r²SCAN + SOC run on Sc2Se2S (space group C2/m) (remark: The undoped crystal's own electrons and holes change the coefficient by 10 μV/K or more up to 10¹⁸ per cm³ at 900 K, and the second set's often at heavier doping and lower temperature too. Those values hang on the gap, and on giving electrons and holes the same relaxation time. r2SCAN usually makes a gap too narrow. HSE06 gives these bands a gap of 1.41 eV) finished: intrinsic Seebeck coefficient at 600 K with DOS scattering = 266 uV/K, intrinsic Seebeck coefficient at 900 K with DOS scattering = 142 uV/K
r²SCAN run on CrB-type ThPt finished: ħΩ_p = 5.1 eV, r.m.s. band velocity at the Fermi level = 0.63 ×10⁶ m/s, spin-summed density of states at the Fermi energy = 0.63 per eV per atom, electron-phonon coupling strength = 0.35, transport electron-phonon coupling constant = 0.33, phonon energy at 50% of the integrated transport EPC strength λtr = 8.7 meV
r²SCAN run on Ca2HoTaO6 (calcium holmium tantalum oxide) (space group P21/c) finished: F_vib(50 K) = 59 meV atom⁻¹, F_vib(100 K) = 58 meV atom⁻¹, F_vib(200 K) = 47 meV atom⁻¹, F_vib(298 K) = 29 meV atom⁻¹, F_vib(600 K) = -65 meV atom⁻¹, F_vib(1000 K) = -246 meV atom⁻¹
r²SCAN run on Sr6TiRu2O12 (space group C2/m) finished: dNN(Ti–O) = 1.93 Å, dNN(Ru–O) = 1.94 Å, dNN(Sr–O) = 2.43 Å
HSE06 + SOC run on perovskite BiRhO3, conduction-band electrons finished: Seebeck coefficient at 600 K and a carrier concentration of 1e+18 cm⁻³ = -698 uV/K, Seebeck coefficient at 600 K and a carrier concentration of 1e+19 cm⁻³ = -500 uV/K, Seebeck coefficient at 600 K and a carrier concentration of 1e+20 cm⁻³ = -305 uV/K, Seebeck coefficient at 600 K and a carrier concentration of 1e+21 cm⁻³ = -139 uV/K
r²SCAN run on intermetallic Sr2Sn (space group Pnma) finished: average on-site force constant of Sr = 50 N/m, average on-site force constant of Sn = 60 N/m
HSE06 + SOC run on Cu4TiTe4 (copper titanium telluride) (space group I-42m) finished: ratio of a-axis electrical conductivity to relaxation time at 900 K without doping = 0.0011 ×10¹⁸ per Ω m s, undoped conductivity σ along lattice vector c divided by scattering time τ at 900 K = 0.0010 ×10¹⁸ per Ω m s
r²SCAN+U run on Mg2NiO3 (magnesium nickel oxide) (space group Immm) finished: E_f = -2.45 eV per atom
r²SCAN run on TiFe6Ge6 (space group P6/mmm) (remark: without LO-TO splitting) finished: top zone-centre optical mode = 340 cm⁻¹
r²SCAN run on LiGe2N3 (space group Cmc21), at 300 K finished: lattice thermal conductivity (κl) along [100] = 42 W/m·K, lattice thermal conductivity along [010] = 54 W/m·K, lattice thermal conductivity along the c axis = 62 W/m·K
r²SCAN+U and PBEsol+U run on MgMnZrS4 (space group Imma) finished: εs = 23.7
HSE06 + SOC run on Y2Ti2O7 (yttrium titanium oxide) (space group C2/m), conduction-band electrons (remark: The electrons are so heavy that they may hop rather than move in bands, which the calculation assumes) finished: Seebeck coefficient at 900 K and a carrier concentration of 1e+18 cm⁻³ = -881 uV/K, Seebeck coefficient at 900 K and a carrier concentration of 1e+19 cm⁻³ = -683 uV/K, Seebeck coefficient at 900 K and a carrier concentration of 1e+20 cm⁻³ = -484 uV/K, Seebeck coefficient at 900 K and a carrier concentration of 1e+21 cm⁻³ = -284 uV/K